Computed values

Within hybrid DFT (HSE06), Cs2In2(Te4O10)(TeO3)2 (P-1) is found to have a calculated energy band gap of 4.36 eV.
Within r2SCAN+U, Cs₂TlPu₃O₁₂ (C2/m, no. 12) is found to have a calculated energy band gap of 0.90 eV.
C₈H₄N₂O₂ (P2₁/c, no. 14) was studied in r2SCAN+rVV10, where its calculated energy band gap equals 3.24 eV.
Within r2SCAN+rVV10, CoMnS₂ (P4̄m2, no. 115) is found to have a calculated energy band gap of 0.00 eV.
Li2PbCeBr8 (P-1) was studied in hybrid DFT (HSE06), where its calculated energy band gap equals 1.81 eV.
Hf₃NbZn₁₂ (P4/mmm, no. 123) was studied in DFT (r2SCAN), where its calculated energy band gap equals 0.00 eV.
Within hybrid DFT (HSE06), Pb3(SeO3)2I2 (C2/c) is found to have a calculated energy band gap of 3.67 eV.
Within hybrid DFT (HSE06), Hf₂ZrTiN₄ (P2/m, no. 10) is found to have a calculated energy band gap of 0.00 eV.
Mn₃O₂F₄ (P4₂/mnm, no. 136) was studied in hybrid DFT (HSE06), where its calculated energy band gap equals 3.13 eV.
Within hybrid DFT (HSE06), Cs2HgOsF6 (C2/m) is found to have a calculated energy band gap of 2.30 eV.
Cs₂NaAlBi₂ (Ibam, no. 72) was studied in hybrid DFT (HSE06), where its calculated energy band gap equals 1.19 eV.
BaNiMo2O8 (R-3) was studied in hybrid DFT (HSE06), where its calculated energy band gap equals 4.77 eV.